Calculated properties

Crystal & Case & Method & Remark & Result \\
\hline
gaseous Al(vinyl) & name: vinylaluminium & B2GP-PLYP-D3(BJ)//ωB97X-D3(BJ) & not checked against measurements; more diffuse functions might bind the anion more; the ion is at best metastable & adiabatic electron affinity 0.07 eV; vertical detachment energy (VDE) of the anion 0.09 eV \\
tetragonal (P42/nmc) HfO2 with Y on 6.25% of the cation sites and compensating vacancies on 1.56% of the O sites & clamped to the polar phase's (111) plane at -1% biaxial strain, in its own lowest orientation, one quasi-random Hf30Y2O63 cell & DFT-PBEsol & not checked against measurements; the tetragonal cell is distorted, and is tetragonal only on average & shortest pseudocubic lattice parameter 5.074 Å; pseudocubic lattice parameter b$_{pc}$, with a$_{pc}$ ≤ b$_{pc}$ ≤ c$_{pc}$ 5.078 Å; longest edge of the pseudocubic cell 5.132 Å \\
pristine platinum (111) substrate & Ru atom (in O3Ru; bonded to 3 O, and to Pt of the surface) of the adsorbed product of the step RuO4 → RuO3* + O*, coverage 0.94 per nm² & r²SCAN on r²SCAN+rVV10 geometries & the program warned about the relaxation's electronic state; the product may have lower forms & Ru Bader charge (ground state) 1.56 e; net Bader charge of the core-ionized ruthenium atom, core-hole charge included 1.11 e; extra electrons in the adsorbate's Bader volumes with the core hole relative to the ground state (overestimate of charge transfer) 1.16 \\
amorphous Si$_3$N$_4$ film surface with NH$_2$ and NH site densities of 4.3 and 4.3 nm⁻², respectively & (cyclopentadienyl)tris(dimethylamido)hafnium adsorbed on a full inhibitor layer of benzotriazole (bound by benzotriazole + NH2* → C6H4N3* + NH3; 3.4 per nm²), less one molecule per cell,, 1.16 nm² cell & transition-state theory on r²SCAN+rVV10 & not checked against measurements; one patch of a glass that a learned potential made; the slab has a lower form; with estimated vibrations & k$_B$ T² d ln k$_{des}$/dT for molecular desorption at 250 °C 0.88 eV; log10 of the pre-exponential for desorption of the adsorbed molecule without reaction, in s⁻¹, at 250 °C 19.1; log10[k$_{des}$,mol (s⁻¹)] at 150 °C 8.6; log10[k$_{des}$,mol (s⁻¹)] at 250 °C 10.6; log10[k$_{des}$,mol (s⁻¹)] at 350 °C 12.0 \\